Computed values

We ran r2SCAN+rVV10 on one NH3 molecule in glassy SiO2 (remark: not checked against measurements; a learned potential made the glass; in some cells a lower path may be missing) and found that its barrier to permeation (highest point of the easiest path through the glass, relative to the free gas, median over 5 cells) is 0.15 eV, its barrier to permeation with zero-point energy (highest point of the easiest path through the glass, relative to the free gas, median over 5 cells) is 0.28 eV, its barrier to diffusion (highest point of the easiest path through the glass, relative to the lowest site, median over 5 cells) is 0.78 eV and its barrier to diffusion with zero-point energy (highest point of the easiest path through the glass, relative to the lowest site, median over 5 cells) is 0.73 eV.